{"compound": "PdNi3Si4", "space_group": "#6", "method": "PET-OMat-S (machine-learned potential)", "G_Hill [GPa]": 61.44, "aggregate Young's modulus Y (VRH) [GPa]": 163.2}